DFT results

compound & functional & remark & result \\
\hline
P4/mmm NbIr(110) on P4/nmm SmSF(001) & r2SCAN+rVV10 & this method failed a lab check: work of separation & ideal work of separation 2.18 J/m2 \\
Fm-3m Pt(111) on Fm-3m VN(100), fit 2 & r2SCAN+rVV10 & - & ideal work of separation 2.55 J/m2; shortest interfacial contact distance 2.14 Å; contact potential difference 1.98 eV \\
W(110) on a Mo2C(101) (ζ-Fe2N structure) substrate & r2SCAN+rVV10 & - & ideal work of separation 4.85 J/m2; adhesion energy W_ad (capped at twice the metal's surface energy) 4.85 J/m2; Young's contact angle 76.2 °; separation between the metal and substrate slabs 1.58 Å \\
film of fcc Au(111) on tetragonal MnIr(112) & r2SCAN+rVV10 & - & ideal work of separation 3.21 J/m2; shortest interfacial contact distance 2.61 Å; contact potential difference 0.841 eV \\
film of hexagonal Cr2AlC(0001) on chalcopyrite CuAlTe2(110) & r2SCAN+rVV10 & this method failed a lab check: work of separation & ideal work of separation 2.36 J/m2 \\
film of cubic RbBr(110) on cubic K2Se(111) & r2SCAN+rVV10 & - & ideal work of separation 0.257 J/m2; shortest interfacial contact distance 3.24 Å; interface dipole potential 0.324 eV \\
film of δ-NbN(100) on tetragonal FePd(001) & r2SCAN+rVV10 & - & ideal work of separation 2.56 J/m2; shortest interfacial contact distance 2.12 Å; contact potential difference -1.23 eV \\
film of cubic RuAl(100) on cubic BaSnO3(100) & r2SCAN+rVV10 & this method failed a lab check: work of separation & ideal work of separation 3.23 J/m2 \\